Calculated properties

At the GGA-PBEsol level, tetragonal CaLaCo4Ge4 (P4/mmm) shows a density of states within about 0.2 eV of the Fermi energy of 0.719 states/eV per atom, a shear modulus (VRH average) of 66.02 GPa, a Young's modulus (Voigt–Reuss–Hill average) of 166.5 GPa, an elastic stiffness constant C11 of 201.2 GPa, an elastic stiffness constant C12 of 71.24 GPa and an elastic stiffness constant C13 of 86.35 GPa. At the HSE level, a (100)-oriented tetragonal LaTi2Ga4 surface (I4/mmm) (10.3 Å film) shows a density of states within about 0.2 eV of the Fermi energy of 0.757 states/eV per atom. According to r2SCAN+rVV10, a (010)-oriented orthorhombic Hf2MoPtSi2 surface (Pmn21) (13.4 Å film) has a density of states within about 0.2 eV of the Fermi energy of 0.533 states/eV per atom. At the r2SCAN+SOC level, a (10-10)-oriented hexagonal LaCuGa surface (P-62m) (12.2 Å film) shows a density of states within about 0.2 eV of the Fermi energy of 0.715 states/eV per atom. According to WC, a (10-10) film of K2AlF6 (about 10 Å thick (on the ordered crystal's own axes)) has a density of states within about 0.2 eV of the Fermi energy of 1.494 states/eV per atom. At the HSE level, a (100)-oriented tetragonal SrIrCoB2 surface (I-4m2) (5.6 Å film) shows a density of states within about 0.2 eV of the Fermi energy of 0.304 states/eV per atom. At the optB86b-vdW level, a sheet of monoclinic AgBrCl (Cm) (2 layers) shows a density of states within about 0.2 eV of the Fermi energy of 0.697 states/eV per atom. At the MS-PBEl level, the (110) surface of WMoSi2 (P4mm) (8.9 Å film) shows a density of states within about 0.2 eV of the Fermi energy of 0.454 states/eV per atom. According to MS-PBEl, a (110)-oriented tetragonal Sc2HfGa surface (P4/mmm) (9.0 Å film) has a density of states within about 0.2 eV of the Fermi energy of 1.127 states/eV per atom. At the WC level, a (110)-oriented cubic AuInSb surface (F-43m) (11.8 Å film) shows a density of states within about 0.2 eV of the Fermi energy of 0.550 states/eV per atom. At the r²SCAN level, a (010)-oriented monoclinic PdNiGe2 surface (P21/m) (3.5 Å film) shows a density of states within about 0.2 eV of the Fermi energy of 0.626 states/eV per atom. At the mBEEF level, a (10-10)-oriented trigonal Mg2HfPt3 surface (P-3m1) (3.9 Å film) (remark: doubtful) shows a density of states within about 0.2 eV of the Fermi energy of 0.240 states/eV per atom. At the mBEEF level, a (10-10)-oriented hexagonal ScOsGe surface (P-62m) (18.0 Å film) shows a density of states within about 0.2 eV of the Fermi energy of 0.379 states/eV per atom. At the SOGGA level, a (001)-oriented orthorhombic ZrCoGe surface (Pnma) (10.7 Å film) shows a density of states within about 0.2 eV of the Fermi energy of 0.931 states/eV per atom. At the HISS level, a (010) film of Nb3WMo2 (about 8 Å thick ({100} on the underlying tetragonal axes), with Ta for the outermost Mo) shows a density of states within about 0.2 eV of the Fermi energy of 0.706 states/eV per atom. According to GGA-PBEsol, a (101)-oriented tetragonal Ta2NbAl2 surface (P4/mbm) (12.4 Å film) has a density of states within about 0.2 eV of the Fermi energy of 0.537 states/eV per atom. At the WC level, the (10-10) surface of NbCu2 (P6/mmm) (11.0 Å film) shows a density of states within about 0.2 eV of the Fermi energy of 0.707 states/eV per atom. At the HSE level, a (11-20)-oriented rhombohedral Au3ZnSn3 surface (R-3) (7.9 Å film) (remark: doubtful) shows a density of states within about 0.2 eV of the Fermi energy of 0.309 states/eV per atom. According to GGA-PBEsol, a (10-10) film of Sc3Ga (about 11 Å thick, with Fe for the outermost Sc) has a density of states within about 0.2 eV of the Fermi energy of 1.161 states/eV per atom, a DOS spin polarization near E_F of -7.13 % and a maximum spin magnetic moment on a single atom of 2.576 Bohr magnetons. At the DFT-LDA level, a (100) film of TaRu2Ge (about 8 Å thick (on the ordered crystal's own axes), with Os for the outermost Ru) shows a density of states within about 0.2 eV of the Fermi energy of 0.674 states/eV per atom. According to GGA-PBEsol, W2MoGe3Si3 (I4mm) has a density of states within about 0.2 eV of the Fermi energy of 0.154 states/eV per atom, a shear modulus (VRH average) of 170.0 GPa, a Young's modulus (Voigt–Reuss–Hill average) of 399.7 GPa, an elastic stiffness constant C11 of 390.0 GPa, an elastic stiffness constant C12 of 120.7 GPa and an elastic stiffness constant C13 of 97.42 GPa. According to HSEsol+SOC, a (101)-oriented tetragonal PdTl2 surface (I4/mcm) (10.9 Å film) (remark: doubtful) has a density of states within about 0.2 eV of the Fermi energy of 0.392 states/eV per atom. At the GGA-PBEsol level, a (11-20)-oriented epsilon-Fe2N-type W2C surface (10.4 Å film) shows a density of states within about 0.2 eV of the Fermi energy of 0.620 states/eV per atom. At the GGA-PBEsol level, a (010)-oriented orthorhombic ScNiP surface (Pnma) (3.7 Å film) shows a density of states within about 0.2 eV of the Fermi energy of 0.717 states/eV per atom.